With r²SCAN+rVV10//rev-vdW-DF2, we obtain for solid Ga(CH5N)H3 (SMILES of CH5N: CN) (molecular solid, C2/c, 4 f.u. per primitive cell) (remark: the same calculation in rev-vdW-DF2 missed its lab check on differences between like compounds; melting and decomposition are ignored) a log10(p_vap/Pa) at 0 °C of -0.1, a log10(p_vap/Pa) at 25 °C of 1.2, a log10(p_vap/Pa) at 50 °C of 2.2, a log10(p_vap/Pa) at 100 °C of 3.8 and an equilibrium sublimation temperature at p = 1 Torr of 321 K.
With rev-vdW-DF2, we obtain for bulk solid Al2(NiPr2)2H4 (molecular solid, C2/c, 2 f.u. per primitive cell) (remark: this method missed its lab check on differences between like compounds; melting and decomposition are ignored; this method overstates metal-organics' vapor pressures, on average over tenfold; a very soft mode may overstate the entropy and pressure; this functional's sublimation energies depend on the pseudopotentials) a log10(p_vap/Pa) at 25 °C of -4.7, a log10(p_vap/Pa) at 125 °C of 0.6, a log10(p_vap/Pa) at 175 °C of 2.3, a log10(p_vap/Pa) at 225 °C of 3.7 and an equilibrium sublimation temperature at p = 1 Torr of 443 K.